| crystal | symmetry | method | result | experiment |
|---|---|---|---|---|
| Ti2Ta2C3 | #12 | r²SCAN | density 9.82 g/cm³; energy above competing phases 50 meV/atom; cohesive energy 7.72 eV/atom; states at Fermi level 0.29 per eV per atom | - |
| ThAl4C4 | I4/m | r²SCAN | density 5.72 g/cm³; energy above competing phases -28 meV/atom; cohesive energy 5.97 eV/atom | - |
| Ga4SiSb2Te | I-42m | r²SCAN+rVV10 | density 5.22 g/cm³; energy above competing phases 20 meV/atom; cohesive energy 3.32 eV/atom | - |
| MgZr2N3 | #62 | r²SCAN | density 5.95 g/cm³; energy above competing phases 5 meV/atom; cohesive energy 6.32 eV/atom; states at Fermi level 0.16 per eV per atom | - |
| RbZnScTe3 | Cmcm | r²SCAN+rVV10 | density 5.05 g/cm³; energy above competing phases -13 meV/atom; cohesive energy 3.55 eV/atom | - |
| Co2Al3 | #164 | r²SCAN | density 4.93 g/cm³; energy above competing phases 127 meV/atom; cohesive energy 4.40 eV/atom; states at Fermi level 0.69 per eV per atom | - |
| Be2Ge2SbP3 | #5 | r²SCAN+rVV10 | density 4.11 g/cm³; energy above competing phases 59 meV/atom; cohesive energy 3.87 eV/atom | - |
| AgHg2AlS4 | I-4 | r²SCAN | density 5.86 g/cm³; energy above competing phases 27 meV/atom; cohesive energy 2.95 eV/atom | - |
| Hf2Cd | #139 | r²SCAN | density 12.03 g/cm³; energy above competing phases -21 meV/atom; cohesive energy 4.69 eV/atom; states at Fermi level 0.54 per eV per atom | - |
| La3Si2 | P4/mbm | r²SCAN+rVV10 | density 5.63 g/cm³; energy above competing phases 10 meV/atom; cohesive energy 5.18 eV/atom; states at Fermi level 0.79 per eV per atom | density 5.633 g/cm³ (X-ray) |
| Ti3MoAl2 | #164 | r²SCAN | density 5.10 g/cm³; energy above competing phases -30 meV/atom; cohesive energy 4.90 eV/atom; states at Fermi level 0.34 per eV per atom | - |
| Ti2CuIn | I4/mmm | r²SCAN | density 6.84 g/cm³; energy above competing phases 37 meV/atom; cohesive energy 4.10 eV/atom; states at Fermi level 0.40 per eV per atom | - |
| MgMnTe2 | P-4m2 | r²SCAN | density 4.25 g/cm³; energy above competing phases 13 meV/atom; cohesive energy 3.19 eV/atom | - |
| Ho4PbC3 | #194 | r²SCAN | density 9.68 g/cm³; energy above competing phases 179 meV/atom; states at Fermi level 0.69 per eV per atom | - |
| Sn3Ge | P-4m2 | r²SCAN | density 5.55 g/cm³; energy above competing phases 40 meV/atom; cohesive energy 3.38 eV/atom; states at Fermi level 0.04 per eV per atom | - |
| Mn5V4O12 | C2/c | r²SCAN+U | density 4.76 g/cm³; energy above competing phases 10 meV/atom | - |
| CaCd3O4 | #44 | r²SCAN | density 5.90 g/cm³; energy above competing phases 67 meV/atom; cohesive energy 3.77 eV/atom | - |
| MnCo5Ga2 | #139 | r²SCAN | density 8.74 g/cm³; energy above competing phases 28 meV/atom; cohesive energy 4.21 eV/atom; states at Fermi level 0.27 per eV per atom | - |
| LiSi2N3 | #36 | r²SCAN+rVV10 | density 3.02 g/cm³; energy above competing phases -110 meV/atom; cohesive energy 5.65 eV/atom | - |
| BaAs3 | #12 | r²SCAN | density 5.36 g/cm³; energy above competing phases -19 meV/atom; cohesive energy 3.44 eV/atom; states at Fermi level 0.04 per eV per atom | - |
| Ca3SiO | Pnma | r²SCAN | density 2.63 g/cm³; energy above competing phases -26 meV/atom; cohesive energy 4.39 eV/atom | - |
| HgZrS2 | #12 | r²SCAN+rVV10 | density 5.91 g/cm³; energy above competing phases 46 meV/atom; cohesive energy 4.52 eV/atom; states at Fermi level 0.24 per eV per atom | - |
| La5CS4 | #12 | r²SCAN | density 5.59 g/cm³; energy above competing phases 5 meV/atom; cohesive energy 5.92 eV/atom; states at Fermi level 0.37 per eV per atom | - |
| CdZnSi2P4 | I-4 | r²SCAN | density 3.70 g/cm³; energy above competing phases 14 meV/atom; cohesive energy 3.51 eV/atom | - |
| NiTa8C4S8 | #164 | r²SCAN | density 9.18 g/cm³; energy above competing phases 38 meV/atom; cohesive energy 6.82 eV/atom; states at Fermi level 0.26 per eV per atom | - |
| Co4SnSb12 | #204 | r²SCAN | density 7.89 g/cm³; energy above competing phases 85 meV/atom; cohesive energy 3.13 eV/atom; states at Fermi level 0.36 per eV per atom | - |
| Pd2Zn | #62 | r²SCAN | density 10.75 g/cm³; energy above competing phases -22 meV/atom; cohesive energy 3.70 eV/atom; states at Fermi level 0.23 per eV per atom | - |
| Zr6ON2 | #136 | r²SCAN | density 6.78 g/cm³; cohesive energy 6.75 eV/atom; states at Fermi level 0.37 per eV per atom | - |
| MnB2O4 | #14 | r²SCAN+U | density 4.00 g/cm³; energy above competing phases 20 meV/atom | - |
| CaGa2Ge2O8 | #2 | r²SCAN+rVV10 | density 4.15 g/cm³; energy above competing phases 85 meV/atom; cohesive energy 5.22 eV/atom | - |
| Zr2PS | #160 | r²SCAN | density 5.53 g/cm³; energy above competing phases 100 meV/atom; cohesive energy 6.04 eV/atom; states at Fermi level 0.68 per eV per atom | - |
| La2Rh3Bi2 | #199 | r²SCAN+rVV10 | density 9.84 g/cm³; energy above competing phases -9 meV/atom; cohesive energy 5.20 eV/atom; states at Fermi level 0.41 per eV per atom | - |